Calculated properties

| formula | system | theory | remark | result |
|---|---|---|---|---|
| intermediate in the aqueous cleavage of the Si-H bond of Si(SiH3)(CH3)(OH)-H (a cluster model of silicon with carbon) by water | 3 further explicit waters, in pure water, associative path; at this point: adduct | B3LYP-D4/C-PCM | - | Si–H(leaving group) distance 1.567 Å |
| interstitial H in amorphous In-Ga oxide (In:Ga = 1:5) | charge -1, with H bonded to Ga at 1.57 Å, and 2.44 Å from the nearest O | r²SCAN | a learned potential made the glass; this method's wavenumbers just missed their lab check | top harmonic frequency among the H vibrations 1847 cm-1; net atomic charge of H from Bader analysis -0.44 e |